At the r2SCAN with HSE06 band edges level, gold replacing magnesium (Au_{Mg}) in Zn7MgSe8 (space group F-43m, no. 216) (chemically ordered alloy) (remark: this method missed its lab check) shows a highest thermodynamically stable charge state of 1 e and a lowest stable net charge of -1 e.
According to hybrid DFT (HSE06), hafnium replacing gallium (Hf_{Ga}) in AlGa3P4 (space group P-43m, no. 215) (chemically ordered alloy) (remark: a further charge may be stable; this method missed its lab check) has a highest thermodynamically stable charge state of 1 e and a lowest stable net charge of 0.00 e.
At the DD-RSH-CAM level, gold replacing indium (Au_{In}) in AlInP2 (space group P-4m2, no. 115) shows a highest thermodynamically stable charge state of 1 e and a lowest stable net charge of -2 e.
According to DD-RSH-CAM, O on Sb's site in GaAlSb2 (space group P-4m2) (an ordered alloy) (remark: this method missed its lab check) has a highest thermodynamically stable charge state of 1 e and a lowest stable net charge of -1 e.
According to DD-RSH-CAM, gold replacing boron (Au_{B}) in zinc-blende boron monophosphide (remark: a charge may not be stable) has a highest thermodynamically stable charge state of 2 e.
At the r2SCAN+rVV10 with HSE06 band edges level, interstitial Ag in rock-salt PbSe (space group Fm-3m) (remark: a lower state may be missing; this method missed its lab check) shows a highest thermodynamically stable charge state of 1 e and a lowest stable net charge of 0.00 e.
At the DD-RSH-CAM level, carbon replacing lanthanum (C_{La}) in rhombohedral perovskite lanthanum aluminium oxide (remark: this method missed its lab check) shows a highest thermodynamically stable charge state of 1 e.
According to hybrid DFT (HSE06), the nitrogen interstitial (N_{i}) in Aurivillius-phase strontium bismuth tantalum oxide (space group Cmc21, no. 36) (remark: a lower state may be missing; this method missed its lab check) has a highest thermodynamically stable charge state of 5 e and a lowest stable net charge of -3 e.